First-principles data

## amorphous InGaZnO4, O atom (bonded to 2 In, 1 Ga and 1 Zn; 3.54 Å from the defect) at interstitial H (charge -1; as H on metal; nearest metals Ga at 1.7 Å, Zn at 1.7 Å, Zn at 2.8 Å, Ga at 3.1 Å and Zn at 3.2 Å)
DFT (r2SCAN) results
remark: not checked against measurements; a learned potential made the glass; usually not the lowest form at this charge; without the cell's charged background, about 0.2 eV higher per unit of positive charge; with the core hole its sign may differ
initial-state O 1s binding-energy shift (relative to its element's mean in the defect-free film): -0.42 eV
initial-state O 1s binding-energy shift (relative to the same atom without the defect): 0.01 eV

## amorphous phase of In-Ga-Zn-O with 1:3:2 cation stoichiometry, O atom (bonded to 3 Ga and 1 Zn; to 2 Ga and 1 Zn without the defect; 2.76 Å from the defect) at interstitial H (charge -1; as H on metal; nearest metals Zn at 1.7 Å, Zn at 1.7 Å, Zn at 2.4 Å, Zn at 3.1 Å and In at 3.1 Å)
DFT (r2SCAN) results
remark: not checked against measurements; a learned potential made the glass; usually not the lowest form at this charge; without the cell's charged background, about 0.2 eV higher per unit of positive charge; with the core hole its sign may differ
initial-state O 1s binding-energy shift (relative to its element's mean in the defect-free film): -0.20 eV
initial-state O 1s binding-energy shift (relative to the same atom without the defect): 0.07 eV

## amorphous phase of In-Ga-Zn-O with 2:1:1 cation stoichiometry, O atom (bonded to 1 In, 1 Ga and 1 Zn; to 2 In, 1 Ga and 1 Zn without the defect; 3.20 Å from the defect) at an O vacancy (charge 0; the missing O was bonded to 3 In and 1 Zn; nearest metals In at 1.8 Å, In at 2.0 Å, Zn at 2.1 Å, In at 2.6 Å and Ga at 3.3 Å)
DFT (r2SCAN) results
remark: not checked against measurements; a learned potential made the glass; with the core hole its sign may differ
initial-state O 1s binding-energy shift (relative to its element's mean in the defect-free film): 0.03 eV
initial-state O 1s binding-energy shift (relative to the same atom without the defect): -0.20 eV

## amorphous In-Ga-Zn oxide (In:Ga:Zn = 3:1:1), O atom (bonded to 4 Zn; 2.81 Å from the defect) at an O vacancy holding two H (charge 0; as two H on metals; the missing O was bonded to 1 In and 3 Zn; nearest metals Zn at 1.9 Å, Zn at 2.1 Å, In at 2.1 Å, Zn at 2.8 Å and Zn at 3.3 Å)
DFT (r2SCAN) results
remark: not checked against measurements; a learned potential made the glass; with the core hole its sign may differ
initial-state O 1s binding-energy shift (relative to its element's mean in the defect-free film): 0.50 eV
initial-state O 1s binding-energy shift (relative to the same atom without the defect): 0.13 eV

## amorphous phase of In-Ga-Zn-O with 3:1:2 cation stoichiometry, O atom (bonded to 2 In, 1 Ga and 1 Zn; 3.81 Å from the defect) at interstitial H (charge +1; as a hydroxyl; nearest metals In at 2.4 Å, In at 2.6 Å, In at 2.8 Å, In at 2.9 Å and In at 3.4 Å)
DFT (r2SCAN) results
remark: not checked against measurements; a learned potential made the glass; without the cell's charged background, about 0.2 eV higher per unit of positive charge; with the core hole its sign may differ
initial-state O 1s binding-energy shift (relative to its element's mean in the defect-free film): 0.57 eV
initial-state O 1s binding-energy shift (relative to the same atom without the defect): -0.05 eV

## amorphous phase of In-Ga-Zn-O with 1:1:4 cation stoichiometry, O atom (bonded to 4 Zn; 3.89 Å from the defect) at interstitial H (charge -1; as H on metal; nearest metals In at 1.8 Å, Ga at 2.4 Å, Zn at 2.6 Å, Zn at 2.7 Å and Ga at 3.3 Å)
DFT (r2SCAN) results
remark: not checked against measurements; a learned potential made the glass; usually not the lowest form at this charge; without the cell's charged background, about 0.2 eV higher per unit of positive charge; with the core hole its sign may differ
initial-state O 1s binding-energy shift (relative to its element's mean in the defect-free film): -0.58 eV
initial-state O 1s binding-energy shift (relative to the same atom without the defect): 0.00 eV

## amorphous phase of In-Ga-Zn-O with 1:1:2 cation stoichiometry, O atom (neighbours Zn at 1.98 Å (which has 3 O), In at 2.08 Å (6 O), In at 2.16 Å (6 O); 3.37 Å from the defect) at an O vacancy (charge 0; the missing O was bonded to 1 In and 2 Zn; nearest metals In at 1.8 Å, Zn at 1.8 Å, Zn at 2.2 Å, Zn at 2.8 Å and In at 3.4 Å)
DFT (r2SCAN) results
remark: not checked against measurements; a learned potential made the glass; with the core hole its sign may differ
initial-state O 1s binding-energy shift (relative to its element's mean in the defect-free film): -0.63 eV
initial-state O 1s binding-energy shift (relative to the same atom without the defect): -0.47 eV

## amorphous In-Zn oxide (In:Zn = 1:1), O atom (bonded to 3 In; 2.98 Å from the defect) at an O vacancy holding one H (charge -1; as H on metal; the missing O was bonded to 4 In; nearest metals In at 1.9 Å, In at 2.1 Å, In at 2.3 Å, In at 2.6 Å and Zn at 3.1 Å)
DFT (r2SCAN) results
remark: not checked against measurements; a learned potential made the glass; it may ionize in a larger cell; metals trap two of the electrons, and in HSE06 such forms are almost never as stable as charge +1; without the cell's charged background, about 0.2 eV higher per unit of positive charge; with the core hole its sign may differ
initial-state O 1s binding-energy shift (relative to its element's mean in the defect-free film): -0.46 eV
initial-state O 1s binding-energy shift (relative to the same atom without the defect): -0.21 eV

## amorphous phase of In-Ga-Zn-O with 1:2:1 cation stoichiometry, O atom (bonded to 1 In and 2 Ga; 3.60 Å from the defect) at an O vacancy (charge 0; the missing O was bonded to 1 Ga and 3 Zn; nearest metals Zn at 1.5 Å, Zn at 1.6 Å, Zn at 1.6 Å, Ga at 2.7 Å and In at 3.5 Å)
DFT (r2SCAN) results
remark: not checked against measurements; a learned potential made the glass; with the core hole its sign may differ
initial-state O 1s binding-energy shift (relative to its element's mean in the defect-free film): -0.28 eV
initial-state O 1s binding-energy shift (relative to the same atom without the defect): 0.01 eV

## amorphous In-Zn-O with In:Zn = 1:2, O atom (bonded to 1 In and 3 Zn; 3.62 Å from the defect) at interstitial H (charge +1; as a hydroxyl; nearest metals Zn at 2.5 Å, In at 2.5 Å, In at 2.7 Å, In at 2.7 Å and In at 2.8 Å)
DFT (r2SCAN) results
remark: not checked against measurements; a learned potential made the glass; without the cell's charged background, about 0.2 eV higher per unit of positive charge; with the core hole its sign may differ
initial-state O 1s binding-energy shift (relative to its element's mean in the defect-free film): 0.43 eV
initial-state O 1s binding-energy shift (relative to the same atom without the defect): 0.01 eV

## amorphous phase of In-Ga-Zn-O with 4:2:3 cation stoichiometry, O atom (bonded to 1 In and 3 Zn; 3.87 Å from the defect) at an O vacancy holding one H (charge +1; as H on metal; the missing O was bonded to 1 In, 1 Ga and 1 Zn; nearest metals Ga at 1.8 Å, In at 2.1 Å, Zn at 2.4 Å, In at 3.2 Å and Zn at 3.3 Å)
DFT (r2SCAN) results
remark: not checked against measurements; a learned potential made the glass; without the cell's charged background, about 0.2 eV higher per unit of positive charge; with the core hole its sign may differ
initial-state O 1s binding-energy shift (relative to its element's mean in the defect-free film): 0.06 eV
initial-state O 1s binding-energy shift (relative to the same atom without the defect): 0.10 eV

## amorphous In-Ga-O with In:Ga = 3:1, O atom (bonded to 4 In; 3.73 Å from the defect) at interstitial H (charge -1; as H on metal; nearest metals In at 1.8 Å, In at 1.9 Å, Ga at 2.8 Å, Ga at 3.2 Å and In at 3.5 Å)
DFT (r2SCAN) results
remark: not checked against measurements; a learned potential made the glass; usually not the lowest form at this charge; without the cell's charged background, about 0.2 eV higher per unit of positive charge; with the core hole its sign may differ
initial-state O 1s binding-energy shift (relative to its element's mean in the defect-free film): 0.01 eV
initial-state O 1s binding-energy shift (relative to the same atom without the defect): -0.08 eV

## amorphous In-Ga-O with In:Ga = 1:2, O atom (bonded to 1 In and 2 Ga; 2.71 Å from the defect) at an O vacancy (charge 0; the missing O was bonded to 2 In and 2 Ga; nearest metals Ga at 1.5 Å, In at 1.9 Å, In at 2.3 Å, Ga at 2.5 Å and Ga at 3.4 Å)
DFT (r2SCAN) results
remark: not checked against measurements; a learned potential made the glass; with the core hole its sign may differ
initial-state O 1s binding-energy shift (relative to its element's mean in the defect-free film): -0.38 eV
initial-state O 1s binding-energy shift (relative to the same atom without the defect): 0.28 eV